Task: estimate the AM05 result for VNbO₅ [No. 2] (remark: doubtful: it includes the strain energy of another functional's geometry).
Answer: formation energy referenced to the C2/c phases of Nb₂O₅ and V₂O₅ 11.54 meV per atom